Computed values

At the r²SCAN level, Fe5CoGa2 (space group Amm2) shows a magnetic moment of 1.78 μB per atom.
According to GGA-PBE, Cs2Al2S3Br2 (space group P-1) has a magnetic moment of 0.00 μB per atom.
According to r²SCAN, EuB2O3F2 (space group Pnc2) (remark: the magnetic order is undecided) has a magnetic moment of 0.88 μB per atom.
At the GGA-PBE level, InGaO3 (space group P63/mmc) shows a magnetic moment of 0.00 μB per atom.
At the r2SCAN+rVV10 level, Ta2O4ICl (space group C2/m) shows a magnetic moment of 0.00 μB per atom.
At the r²SCAN level, LiLaSi2O6 (space group C2/c) shows a magnetic moment of 0.00 μB per atom.
At the r2SCAN+U level, FeAsO4 (space group Cc) shows a magnetic moment of 0.00 μB per atom.
According to GGA-PBE, ZrVW8 (space group P4/n) has a magnetic moment of 0.00 μB per atom.